Calculations on FeO9Rh2Sr4 (P321) with r²SCAN+U yield a hole effective density of states (Nv) at 300 K of 7.7e+20 cm⁻³, a separation of the two highest valence bands in the VBM spin channel of 0.00 eV and an energy separation between the spin-up and spin-down valence-band maxima of 0.05 eV.
Calculations on W2NCl8 (P-1) with r²SCAN+U+rVV10 yield a hole effective density of states (Nv) at 300 K of 1.9e+20 cm⁻³, a separation of the two highest valence bands in the VBM spin channel of 0.92 eV and an energy separation between the spin-up and spin-down valence-band maxima of 1.01 eV.
Calculations on Na2NpCl5 (Cmcm) with r²SCAN+rVV10 yield a hole effective density of states (Nv) at 300 K of 1.5e+21 cm⁻³, a separation of the two highest valence bands in the VBM spin channel of 0.00 eV and an energy separation between the spin-up and spin-down valence-band maxima of 2.38 eV.
With r²SCAN+U+rVV10, we obtain for Cl2CoH2MgO2 (P3m1) a hole effective density of states (Nv) at 300 K of 1.7e+20 cm⁻³, a separation of the two highest valence bands in the VBM spin channel of 0.00 eV and an energy separation between the spin-up and spin-down valence-band maxima of 0.27 eV.
Calculations on GaSiSe (R-3m) with r²SCAN+rVV10 yield a hole effective density of states (Nv) at 300 K of 1e+19 cm⁻³ and an energy offset between the first and second valence bands of 0.52 eV.
Calculations on Cr2NiO6Ti (R3) with r²SCAN+U yield a hole effective density of states (Nv) at 300 K of 1.3e+21 cm⁻³, a separation of the two highest valence bands in the VBM spin channel of 0.01 eV and an energy separation between the spin-up and spin-down valence-band maxima of 0.67 eV.
Calculations on ClEuH2O2 (P21/m) with r2SCAN yield a hole effective density of states (Nv) at 300 K of 1.5e+20 cm⁻³, a separation of the two highest valence bands in the VBM spin channel of 0.08 eV and an energy separation between the spin-up and spin-down valence-band maxima of 0.18 eV.
Calculations on C13H9CoNO5 (C2/c) with r²SCAN+rVV10 yield a hole effective density of states (Nv) at 300 K of 3.4e+20 cm⁻³, a separation of the two highest valence bands in the VBM spin channel of 0.28 eV and an energy separation between the spin-up and spin-down valence-band maxima of 0.60 eV.
Calculations on CdCl6CrRb2 (I4/mmm) with r²SCAN+U+rVV10 yield a hole effective density of states (Nv) at 300 K of 1.9e+19 cm⁻³, a separation of the two highest valence bands in the VBM spin channel of 1.41 eV and an energy separation between the spin-up and spin-down valence-band maxima of 2.48 eV.
With r²SCAN+U, we obtain for Li3Fe2(PO4)3 (R-3) a hole effective density of states (Nv) at 300 K of 6e+20 cm⁻³, a separation of the two highest valence bands in the VBM spin channel of 0.00 eV and an energy separation between the spin-up and spin-down valence-band maxima of 0.12 eV.
With r²SCAN+U, we obtain for InGaUCl6 (P-31c) a hole effective density of states (Nv) at 300 K of 1.5e+19 cm⁻³, a separation of the two highest valence bands in the VBM spin channel of 0.04 eV and an energy separation between the spin-up and spin-down valence-band maxima of 0.50 eV.
Calculations on Ce3NOSe2 (C2/m) with r2SCAN yield a hole effective density of states (Nv) at 300 K of 1.5e+21 cm⁻³, a separation of the two highest valence bands in the VBM spin channel of 0.00 eV and an energy separation between the spin-up and spin-down valence-band maxima of 2.05 eV.
Calculations on As3Mn3Na3O15Sm (P63/m) with r²SCAN+U yield a hole effective density of states (Nv) at 300 K of 2.6e+20 cm⁻³, a separation of the two highest valence bands in the VBM spin channel of 0.00 eV and an energy separation between the spin-up and spin-down valence-band maxima of 1.41 eV.
Calculations on Cr2Fe3O24P6Ti (P1) with r²SCAN+U yield a hole effective density of states (Nv) at 300 K of 7e+20 cm⁻³, a separation of the two highest valence bands in the VBM spin channel of 1.18 eV and an energy separation between the spin-up and spin-down valence-band maxima of 2.41 eV.
With r²SCAN+U, we obtain for Fe2O6PaTi (P1) a hole effective density of states (Nv) at 300 K of 4.4e+20 cm⁻³, a separation of the two highest valence bands in the VBM spin channel of 0.99 eV and an energy separation between the spin-up and spin-down valence-band maxima of 0.87 eV.
Calculations on Co2NaO6Te (R3) with r²SCAN+U yield a hole effective density of states (Nv) at 300 K of 9.2e+20 cm⁻³, a separation of the two highest valence bands in the VBM spin channel of 0.08 eV and an energy separation between the spin-up and spin-down valence-band maxima of 0.03 eV.